DFT results

* SnGeSeTe (Pmc21, No. 26), two-dimensional (2D) nanosheet, 3-layer slab: rev-vdW-DF2 calculated minimum direct band gap 0.797 eV
* GeSi5N8 (I-4, No. 82), neutral vacancy on the Si sublattice (site 2 of 2), supercell size: 28 atoms, reference: pure elements: DFT (PBE) E_form 9.75 eV